Computed values

Q: What does r²SCAN+rVV10 give for a wurtzite Al0.67Sc0.33N(0001) thin-film capacitor with its top and bottom Al(111) electrodes shorted together (8 cation planes thick, ordered alloy with zigzag chains of the rarer cation, fcc Al strained to fit the film, abrupt single-domain model, polarized from bottom to top, with one N vacancy in the layer of cation plane 2 from the bottom, one per 55 Å², neutral cell, planes counted from the interface that the polarization points away from) (remark: not checked against measurements; an electrode reconstructed)?
A: The band shift due to the defect at cation plane 7, relative to EF is -0.05 eV and the band shift due to the defect at cation plane 8, relative to EF is 0.00 eV.

Q: What does DD-PBE0 on HSE06 geometries give for the Li_Ga defect in monoclinic Ga2O3 (charge 0, spin 1, on the Ga site with 4 O at a mean 1.84 Å, about C1 symmetry, nucleus: O with 3 Ga at 1.85 to 2.00 Å, 4.93 Å from the atom with the most spin)?
A: The ¹⁷O Fermi contact term is -15.4 MHz, the A_dip(¹⁷O) (A∥ = A_iso + 2A_dip) is -10.4 MHz, the ¹⁷O quadrupolar coupling constant CQ is 3.65 MHz and the local spin population from Voronoi analysis is 0.117 electrons.

Task: estimate the r²SCAN+rVV10 result for a short-circuited Pt(111)/Hf0.5Zr0.5O2(111)/Pt(111) capacitor with the film in the ferroelectric Pca2_1 phase (6 cation planes thick, ordered alloy, fcc Pt strained to fit the film, abrupt single-domain model, polarization counted from cubic fluorite, with 1/2 O added for each outermost cation at its top interface, polarized toward the top interface) (remark: the same calculation in HSE06 missed its lab check; an electrode reconstructed; the film became distorted at an interface).
Answer: Φn (P pointing away from the interface) 2.65 eV, Φn (P pointing toward the interface) 3.59 eV, p-type Schottky barrier with polarisation pointing away from the interface 1.98 eV and Schottky barrier for holes ΦBp (P toward the contact) 1.05 eV

Task: estimate the DFT (PBEsol) result for randomly distributed B interstitials in RuAl (No. 221) (11.8 defects per 100 lattice sites).
Answer: shortest B–B distance 3.01 Å, closest B···Al contact 1.93 Å, closest B···Ru contact 2.00 Å, shortest Al–Al distance 2.34 Å, closest Al···Ru contact 2.36 Å and shortest Ru–Ru distance 2.81 Å